{"compound": "HfNBr (hafnium nitride bromide)", "system": "two-dimensional crystal, +1% biaxial strain in its plane", "method": "DFT-PBEsol", "mean distance to the closest neighbouring atom [Å]": 2.329, "thickness t measured between outermost atomic centres [Å]": 5.798, "shortest N–neighbor distance in the first coordination shell [Å]": 2.130, "distance from N to its farthest first-shell neighbor [Å]": 2.142}
{"compound": "Cd4Se3Te", "space_group": "Pmm2", "system": "on the lattice of Hg4Se3Te", "method": "DFT-PBEsol", "mean distance to the closest neighbouring atom [Å]": 2.680, "Cd-site bond length averaged over the 4 nearest neighbours [Å]": 2.703}
{"compound": "silver niobium chloride AgNbCl₆", "system": "two-dimensional crystal", "method": "DFT-PBEsol", "mean distance to the closest neighbouring atom [Å]": 2.370, "thickness t measured between outermost atomic centres [Å]": 9.215, "unit-cell edge length a [Å]": 6.232, "lattice parameter b [Å]": 6.779, "Ag-site bond length averaged over the 8 nearest neighbours [Å]": 3.073}
{"compound": "indium gallium sulfide In₃GaS₄", "system": "two-dimensional crystal", "method": "DFT-PBE", "mean distance to the closest neighbouring atom [Å]": 2.474, "thickness t measured between outermost atomic centres [Å]": 5.176, "unit-cell edge length a [Å]": 3.837, "lattice parameter b [Å]": 6.667, "S-site bond length averaged over the 3 nearest neighbours [Å]": 2.506}
{"compound": "layered alpha-lithium aluminate", "system": "+1% biaxial strain in the (11-20) plane, other dimensions held", "method": "DFT (LDA)", "mean distance to the closest neighbouring atom [Å]": 1.949, "shortest Li–neighbor distance in the first coordination shell [Å]": 2.090, "distance from Li to its farthest first-shell neighbor [Å]": 2.099}
{"compound": "Al₂In₂BiAs₂Sb", "space_group": "Pmm2", "system": "-3% uniaxial strain along [010], other dimensions held", "method": "DFT-PBE", "mean distance to the closest neighbouring atom [Å]": 2.603, "shortest Al–neighbor distance in the first coordination shell [Å]": 2.513, "distance from Al to its farthest first-shell neighbor [Å]": 2.722}
{"compound": "NbSeTe", "system": "two-dimensional crystal", "method": "DFT-PBE", "mean distance to the closest neighbouring atom [Å]": 2.676, "thickness t measured between outermost atomic centres [Å]": 3.498, "unit-cell edge length a [Å]": 3.582, "Nb-site bond length averaged over the 6 nearest neighbours [Å]": 2.712}
{"compound": "Sc2HfO5", "space_group": "Cmc21", "system": "on the lattice of Sc2TiO5", "method": "DFT-PBEsol", "mean distance to the closest neighbouring atom [Å]": 1.981, "Hf-site bond length averaged over the 6 nearest neighbours [Å]": 2.045}
{"compound": "TlInAsBr", "space_group": "Fmmm", "system": "+3% biaxial strain in the (001) plane, other dimensions held", "method": "DFT-PBE", "mean distance to the closest neighbouring atom [Å]": 2.947, "shortest In–neighbor distance in the first coordination shell [Å]": 2.681, "distance from In to its farthest first-shell neighbor [Å]": 3.100}
{"compound": "Hf-Ni-Sn compound HfNi₄Sn", "space_group": "F-43m", "system": "+2% biaxial strain in the (001) plane, other dimensions held", "method": "DFT (r2SCAN)", "mean distance to the closest neighbouring atom [Å]": 2.570, "shortest Hf–neighbor distance in the first coordination shell [Å]": 2.846, "distance from Hf to its farthest first-shell neighbor [Å]": 3.000}
{"compound": "Cu-Co compound Cu₇Co", "space_group": "Pmmm", "system": "on the lattice of Fe7Co", "method": "DFT-PBE", "mean distance to the closest neighbouring atom [Å]": 2.428, "Cu-site bond length averaged over the 12 nearest neighbours [Å]": 2.482}
{"compound": "MnPSe₃ (manganese phosphorus triselenide)", "space_group": "R-3", "system": "+4.5% shear strain between [11-20] and [1-100]", "method": "rev-vdW-DF2", "mean distance to the closest neighbouring atom [Å]": 2.310, "shortest P–neighbor distance in the first coordination shell [Å]": 2.214, "distance from P to its farthest first-shell neighbor [Å]": 2.241}
{"compound": "Co-Pt compound CoPt", "space_group": "Pm-3m", "system": "on the lattice of CoFe", "method": "DFT-PBEsol", "mean distance to the closest neighbouring atom [Å]": 2.425, "Pt-site bond length averaged over the 8 nearest neighbours [Å]": 2.425}
{"compound": "cadmium indium gallium oxide CdInGaO₄", "space_group": "Imma", "system": "-2.25% biaxial strain in the (100) plane, other dimensions held", "method": "DFT-PBE", "mean distance to the closest neighbouring atom [Å]": 2.057, "shortest Cd–neighbor distance in the first coordination shell [Å]": 2.161, "distance from Cd to its farthest first-shell neighbor [Å]": 2.174}
{"compound": "CaAu2In", "space_group": "Fm-3m", "system": "on the lattice of YAu2In", "method": "DFT-PBE", "mean distance to the closest neighbouring atom [Å]": 3.032, "Ca-site bond length averaged over the 8 nearest neighbours [Å]": 3.032}
{"compound": "mercury tin selenide HgSnSe₃", "space_group": "P3m1", "system": "+3.6% uniaxial strain along [11-20], other dimensions held", "method": "PBE+D3(BJ)", "mean distance to the closest neighbouring atom [Å]": 2.724, "shortest Sn–neighbor distance in the first coordination shell [Å]": 2.748, "distance from Sn to its farthest first-shell neighbor [Å]": 2.864}
{"compound": "Sc-Ni-Bi compound ScNiBi", "space_group": "F-43m", "system": "on the lattice of ScNiSb", "method": "DFT-PBEsol", "mean distance to the closest neighbouring atom [Å]": 2.613, "Bi-site bond length averaged over the 4 nearest neighbours [Å]": 2.613}
{"compound": "SnSiC₂", "space_group": "P6₃mc", "system": "on the lattice of PbSiC2", "method": "DFT-PBEsol", "mean distance to the closest neighbouring atom [Å]": 1.993, "Sn-site bond length averaged over the 4 nearest neighbours [Å]": 2.170}
{"compound": "Ru-Co-Sn-Al compound RuCoSnAl", "space_group": "P4mm", "system": "on the lattice of RuCoGaAl", "method": "DFT-PBE", "mean distance to the closest neighbouring atom [Å]": 2.515, "Sn-site bond length averaged over the 14 nearest neighbours [Å]": 2.752}
{"compound": "K₆CTe", "space_group": "P-6m2", "system": "on the lattice of K6CSe", "method": "DFT-PBEsol", "mean distance to the closest neighbouring atom [Å]": 3.078, "Te-site bond length averaged over the 5 nearest neighbours [Å]": 3.328}
{"compound": "YFe2Si2", "space_group": "I4/mmm", "system": "+2% biaxial strain in the (001) plane, other dimensions held", "method": "DFT-PBEsol", "mean distance to the closest neighbouring atom [Å]": 2.439, "shortest Fe–neighbor distance in the first coordination shell [Å]": 2.273, "distance from Fe to its farthest first-shell neighbor [Å]": 2.273}
{"compound": "MoSeTe", "space_group": "R3m", "system": "+1.5% shear strain between [1-100] and [0001]", "method": "PBE+D3(BJ)", "mean distance to the closest neighbouring atom [Å]": 2.594, "shortest Mo–neighbor distance in the first coordination shell [Å]": 2.535, "distance from Mo to its farthest first-shell neighbor [Å]": 2.714}
{"compound": "hafnium zirconium titanium nitride HfZrTiN₃", "space_group": "Imm2", "system": "+1.6% biaxial strain in the (001) plane, other dimensions held", "method": "DFT-PBE", "mean distance to the closest neighbouring atom [Å]": 2.234, "shortest Ti–neighbor distance in the first coordination shell [Å]": 2.226, "distance from Ti to its farthest first-shell neighbor [Å]": 2.277}
{"compound": "NiS (nickel(II) sulfide)", "space_group": "P6₃/mmc", "system": "on the lattice of CuS", "method": "DFT-PBEsol", "mean distance to the closest neighbouring atom [Å]": 2.188, "average Ni-site bond length (first coordination sphere) [Å]": 2.238}